{"formula": "single N atom inserted into amorphous Mo₂C", "case": "in one cell, at the highest saddle of the easiest endless path, with nearby atoms Mo 1.95, Mo 1.96, Mo 2.03, Mo 2.17 Å away", "xc": "r²SCAN", "remark": "a learned potential made the glass", "q_Bader(N) [e]": -1.31, "approximate V̄_N per atom [Å^3]": 10.8, "max. displacement u_max of the host atoms (reached by C) [Å]": 0.89}
{"formula": "h-BN", "sg": "P63/mmc", "case": "Al on B's site next to Si on B's site, at the measured lattice, charge -1", "xc": "r²SCAN", "Bader effective charge of an individual N atom at a distance of 3.8 Å from the defect center [e]": -2.20, "Bader effective charge of an individual N atom at a distance of 4.0 Å from the defect center [e]": -2.20}
{"formula": "bare TiN (100) substrate", "case": "surface N atom (bonded to 5 Ti, and to Al of the adsorbate; 0.2 Å above the adsorbate-free surface's top heavy atom; one of 2 alike) beside the adsorbed product of the step AlMe2(OiPr) → AlMe(OiPr)* + Me*, areal coverage of 0.86 per square nanometer", "xc": "r2SCAN on r2SCAN+rVV10 geometries", "remark": "the program warned about the relaxation's electronic state; the product may have lower forms", "ground-state partial charge on N from Bader analysis [e]": -1.94, "N Bader charge (core-hole state, incl. hole charge) [e]": -1.58, "CLS_max − CLS_min for N 1s over like atoms (initial state) [eV]": 0.06}
{"formula": "wurtzite gallium nitride", "sg": "P6₃mc, No. 186", "case": "defect pair of P substituting for N and a Ga vacancy, q = -3", "xc": "r²SCAN", "mean Bader charge on 2 N atoms at 2.5 Å from the defect centre [e]": -1.59, "Bader effective charge of an individual N atom at a distance of 2.6 Å from the defect center [e]": -1.60, "mean Bader charge on 3 Ga atoms at 2.7 Å from the defect centre [e]": 1.33, "Bader effective charge of an individual Ga atom at a distance of 3.0 Å from the defect center [e]": 1.62, "mean Bader charge on 4 Ga atoms at 3.2 Å from the defect centre [e]": 1.61, "Bader effective charge of an individual Ga atom at a distance of 3.5 Å from the defect center [e]": 1.62}
{"formula": "bare Cu(111) slab", "case": "N atom (bonded to 2 C and Mo, and to Cu of the surface; one of 2 alike) of intact adsorbed Mo(NtBu)2(NMe2)2, areal coverage of 0.67 per square nanometer", "xc": "r2SCAN on r2SCAN+rVV10 geometries", "ground-state partial charge on N from Bader analysis [e]": -1.18, "N Bader charge (core-hole state, incl. hole charge) [e]": -1.17, "screening electrons gained by the adsorbate with the core hole (Bader count, which overstates charge transfer)": 0.66}
{"formula": "hydroxylated hexagonal La2O3(0001), with 10.0 OH per nm²", "case": "N atom (in C6H18N3Ta; bonded to 2 C and Ta; N-C 1.44 to 1.45 Å, N-Ta 2.04 Å) of the adsorbed product of the step O-H* + O-Ta(NMe2)4* → (O)2Ta(NMe2)3* + HNMe2 (earlier: Ta(NMe2)5 binds at O-H and loses NMe2 as HNMe2), coverage 0.83 per nm²", "xc": "r2SCAN on r2SCAN+rVV10 geometries", "remark": "one of several forms of this termination; the surface is metastable, as it has a lower form; the product may have lower forms", "ground-state partial charge on N from Bader analysis [e]": -1.27}
{"formula": "amorphous Al2O3 with 7.2 OH per nm²", "case": "N atom (bonded to 2 C and Zr; one of 3 alike) of intact adsorbed Zr(NEtMe)4, coverage 0.45 per nm²", "xc": "r2SCAN on r2SCAN+rVV10 geometries", "remark": "one small patch, and a learned potential made the glass; the surface is metastable, as it has a lower form; at best metastable, as a reacted form is lower; a bond of the surface opens", "ground-state partial charge on N from Bader analysis [e]": -1.26, "N Bader charge (core-hole state, incl. hole charge) [e]": -1.21, "screening electrons gained by the adsorbate with the core hole (Bader count, which overstates charge transfer)": 0.10, "CLS_max − CLS_min for N 1s over like atoms (initial state) [eV]": 0.27}
{"formula": "dimolybdenum carbide (Mo₂C)", "sg": "Pbcn, No. 60", "case": "interstitial N atom, a further low-energy site, N surrounded by 6 Mo and 2 C, offset 2.07 Å from the closest undisplaced Mo position", "xc": "r²SCAN", "N Bader charge [e]": -1.44, "N Bader volume [Å^3]": 8.4}